Calculated properties

We ran HSE06 on r2SCAN+rVV10 geometries on the 180° DW on (100) in o-ZrO₂ (Pca21) (0% a-axis and -3% b-axis strain transverse to the polar axis, tetragonal pattern maintained, polar layers in registry) (remark: not checked against measurements) and found that its calculated band gap (of a single domain, on the supercell's k-mesh) is 5.44 eV, its calculated band gap (with the walls, on the supercell's k-mesh) is 5.43 eV, its valence band edge relative to a single domain's is 0.05 eV and its conduction band edge relative to a single domain's is 0.04 eV.
When tetragonal (P42/nmc) HfO2 with Mg on 9.38% of the cation sites and compensating vacancies on 4.69% of the O sites (stress-free, one quasi-random Hf29Mg3O61 cell) is calculated with HSE06 on r2SCAN+rVV10 geometries (remark: not checked against measurements; the tetragonal cell is distorted, and is tetragonal only on average; nearer to cubic than to tetragonal), the calculated band gap (counting any defect levels) is 6.00 eV.
We ran HSE06 on r2SCAN+rVV10 geometries on Pca2₁ HfO₂ with 3.12% Ba on cation sites, compensated by vacancies on 1.56% of O sites ((111) film, -1% epitaxial strain, one Hf₃₁BaO₆₃ SQS supercell) (remark: not checked against measurements) and found that its calculated band gap (counting any defect levels) is 5.56 eV.
When wurtzite AlN with zirconium substituted on 12.5% of cation sites and a compensating cation-vacancy concentration of 4.17% of cation sites (zero external stress, single Al₄₀Zr₆N₄₈ SQS cell, concerted ferroelectric switching via layered hexagonal geometry) is calculated with HSE06 on r2SCAN+rVV10 geometries, the calculated band gap (at the transition state) is 3.37 eV.
We ran DFT (LDA) on 4-layer WSe₂ with AbA CaC AcA CbC stacking (stacking listed bottom to top, anions in uppercase) (remark: not checked against measurements) and found that its calculated band gap is 1.00 eV.
We ran HSE06 on r2SCAN+rVV10 geometries on a bilayer of WSSe (S-W-Se from the bottom) on WSSe (Se-W-S from the bottom) in AbA CbC stacking (stacking listed bottom to top, anions in uppercase) (remark: not checked against measurements) and found that its calculated band gap is 1.69 eV.
We ran r2SCAN+rVV10 on gadolinium- and fluorine-doped tetragonal HfO₂ (space group P42/nmc) with Gd on 3.12% of the cation sites and F on 1.56% of the anion sites (σ = 0, single SQS configuration, Hf₃₁GdO₆₃F) (remark: not checked against measurements; 4f levels left out) and found that its calculated band gap (counting any defect levels) is 5.15 eV.
We ran DFT-r2SCAN on Al,F-codoped monoclinic HfO₂ (P21/c) with Al on 12.5% of cation sites and F on 6.25% of anion sites (σ = 0, single SQS configuration, Hf₂₈Al₄O₆₀F₄) (remark: not checked against measurements) and found that its calculated band gap (counting any defect levels) is 4.77 eV.
When polar orthorhombic (Pca21) Hf0.5Zr0.5O2 with Sr on 6.25% of the cation sites and compensating vacancies on 3.12% of the O sites ((001) film at 0% biaxial strain, one quasi-random Hf15Zr15Sr2O62 cell) is calculated with DFT (LDA) (remark: not checked against measurements), the calculated band gap (counting any defect levels) is 3.52 eV.
We ran r2SCAN+rVV10 on rock salt AlN with Be on 4.17% of the cation sites and O on 4.17% of the anion sites (stress-free, one quasi-random Al46Be2N46O2 cell) (remark: the same calculation in HSE06 missed its lab check) and found that its calculated band gap (counting any defect levels) is 5.53 eV.
We ran HSE06 on r2SCAN+rVV10 geometries on polar orthorhombic (Pca21) HfO2 with Sr on 3.12% of the cation sites and compensating vacancies on 1.56% of the O sites ((001) film at +1% biaxial strain, one quasi-random Hf31SrO63 cell) (remark: not checked against measurements) and found that its calculated band gap (counting any defect levels) is 5.23 eV.
When wurtzite GaN in which Mg replaces 18.8% of the cations and 6.25% of the N sites are left vacant for charge compensation (σ = 0, single SQS configuration, Ga₃₉Mg₉N₄₅) is calculated with DFT-HSE06 (remark: this method missed its lab check), the calculated band gap (counting any defect levels) is 1.70 eV.
When a perovskite cell of 4 SrTiO₃ units with 1 of its titanium atoms replaced by zirconium (epitaxial (001) film, -2% in-plane biaxial strain, P4 symmetry) is calculated with r2SCAN+rVV10 (remark: not checked against measurements; for one orientation of the dopants), the calculated band gap is 2.52 eV.
When Pca2₁ Hf₀.₇₅Zr₀.₂₅O₂ with 6.25% La on cation sites, compensated by vacancies on 1.56% of O sites (σ = 0, single SQS configuration, Hf₂₃Zr₇La₂O₆₃) is calculated with DFT-r2SCAN (remark: not checked against measurements), the calculated band gap (counting any defect levels) is 4.05 eV.
When ZrO₂:Mg (3.12 cat%) in the monoclinic P21/c phase with compensating V_O on 1.56% of sites (εxx = εyy = +3% referred to the polar phase's (111) plane, this phase's own lowest-energy orientation, one SQS realization, Zr₃₁MgO₆₃) is calculated with HSE06 on r2SCAN+rVV10 geometries (remark: not checked against measurements), the calculated band gap (counting any defect levels) is 5.20 eV.
We ran HSE06 on r2SCAN+rVV10 geometries on monoclinic (P21/c) Hf0.5Zr0.5O2 with Ga on 12.5% of the cation sites and compensating vacancies on 3.12% of the O sites (clamped to the polar phase's (111) plane at +2% biaxial strain, in its own lowest orientation, one quasi-random Hf14Zr14Ga4O62 cell) (remark: not checked against measurements) and found that its calculated band gap (counting any defect levels) is 5.16 eV.
We ran HSE06 on r2SCAN+rVV10 geometries on a 5-layer stack of MoS2 in AbA CaC AcA BaB AbA stacking (stacking listed bottom to top, anions in uppercase) (remark: not checked against measurements) and found that its calculated band gap is 1.50 eV.
We ran DFT-r2SCAN on polar orthorhombic (Pca21) HfO2 with Ca on 3.12% of the cation sites and compensating vacancies on 1.56% of the O sites (stress-free, one quasi-random Hf31CaO63 cell) (remark: not checked against measurements) and found that its calculated band gap (counting any defect levels) is 4.13 eV.
When Mg-substituted ZnO in the layered hexagonal phase, kept flat, with Mg at 16.7% cation-site occupancy (epitaxially strained to the (0001) plane of the wurtzite phase at +1% biaxial strain, single Zn₄₀Mg₈O₄₈ SQS) is calculated with HSE06 on r2SCAN+rVV10 geometries (remark: this method missed its lab check), the calculated band gap (counting any defect levels) is 3.31 eV.
When polar orthorhombic (Pca21) ZrO2 with Al on 6.25% of the cation sites and compensating vacancies on 1.56% of the O sites (clamped to the polar phase's (001) plane at +2% biaxial strain, in its own lowest orientation, one quasi-random Zr30Al2O63 cell) is calculated with HSE06 on r2SCAN+rVV10 geometries (remark: not checked against measurements), the calculated band gap (counting any defect levels) is 5.09 eV.
We ran HSE06 on r2SCAN+rVV10 geometries on polar orthorhombic (Pca21) Hf0.5Zr0.5O2 with La on 12.5% of the cation sites and compensating vacancies on 3.12% of the O sites (stress-free, one quasi-random Hf14Zr14La4O62 cell) (remark: not checked against measurements) and found that its calculated band gap (counting any defect levels) is 5.36 eV.
When monolayer H-MoTe2 on a polar monolayer of CuInP2S6 (√3×√3 on 1×1 cells, rotated by 30°, the polar layer strained to fit, the polar layer's dipole towards H-MoTe2, which lies on its side with the Cu) is calculated with rev-vdW-DF2 (remark: not checked against measurements), the calculated band gap is 0.95 eV.
We ran DFT (LDA) on B/Gd co-substituted wurtzite AlN with cation-site fractions of 4.17% B and 4.17% Gd (σ = 0, single SQS configuration, Al₄₄B₂Gd₂N₄₈) (remark: the same calculation in HSE06 missed its lab check; 4f levels left out) and found that its calculated band gap (counting any defect levels) is 4.05 eV.
We ran DFT-r2SCAN on layered hexagonal (held flat) Ga0.75Sc0.25N with compensating vacancies on 2.08% of the cation sites and compensating vacancies on 2.08% of the N sites (stress-free, one quasi-random Ga35Sc12N47 cell) (remark: the same calculation in HSE06 missed its lab check) and found that its calculated band gap (counting any defect levels) is 1.09 eV.
We ran DFT-r2SCAN on wurtzite Al₀.₆₇Sc₀.₃₃N containing 12.5 at.% gadolinium relative to total cations (σ = 0, single SQS configuration, Al₂₆Sc₁₆Gd₆N₄₈) (remark: the same calculation in HSE06 missed its lab check; 4f levels left out) and found that its calculated band gap (counting any defect levels) is 3.32 eV.
When wurtzite ZnO containing 8.33 at.% magnesium relative to total cations (zero external stress, single Zn₄₄Mg₄O₄₈ SQS cell, concerted ferroelectric switching via layered hexagonal geometry) is calculated with HSE06 on r2SCAN+rVV10 geometries, the calculated band gap (at the transition state) is 2.84 eV.
We ran rev-vdW-DF2 on 1L SnS₂ on 1L GaS with parallel alignment and AbbA-CaB stacking order (stacking written from the bottom layer up, anion sites capitalized, lattice mismatch fully accommodated by strain) (remark: not checked against measurements) and found that its calculated band gap is 0.86 eV.
When Pca2₁ HfO₂ with 18.8% Sc on cation sites, compensated by vacancies on 4.69% of O sites (σ = 0, single SQS configuration, Hf₂₆Sc₆O₆₁) is calculated with r2SCAN+rVV10 (remark: not checked against measurements; the polar phase is strongly distorted; a more distorted form of the stress-free polar phase is lower), the calculated band gap (counting any defect levels) is 4.31 eV.
We ran DFT (LDA) on t-Hf₀.₇₅Zr₀.₂₅O₂ (space group P42/nmc) with uncompensated vacancies on 1.56% of the O sublattice (σ = 0, single SQS configuration, Hf₂₄Zr₈O₆₃) (remark: not checked against measurements) and found that its calculated band gap (counting any defect levels) is 1.23 eV.
When a rutile TiO₂ supercell of 8 formula units with 1 Ti replaced by Mg and another 1 Mg added interstitially (minimum-energy configuration among those examined, symmetry P1, at zero applied stress) is calculated with DD-PBE0 on r2SCAN+rVV10 geometries (remark: not checked against measurements), the calculated band gap is 4.30 eV.
When a (111) superlattice of perovskite SrTiO3 and SrZrO3 (1 and 3 cation planes in turn, stress-free, space group P21/c) is calculated with r2SCAN+rVV10 (remark: not checked against measurements), the calculated band gap is 3.45 eV.
We ran HSE06 on r2SCAN+rVV10 geometries on Pca2₁ Hf₀.₅Zr₀.₅O₂ with 6.25% La on cation sites, compensated by vacancies on 1.56% of O sites ((001) layer under equibiaxial strain of -2%, one Hf₁₅Zr₁₅La₂O₆₃ special quasi-random cell, domain-wall-free switching through Pbcm with oxygen displaced across the cation layers) and found that its calculated band gap (at the transition state) is 5.05 eV.